Simulation summary

## Zr4CuSe4S4 (space group F-43m)
r2SCAN+SOC results
remark: doubtful: it includes the strain energy of another functional's geometry
E_form: -1.57 eV/atom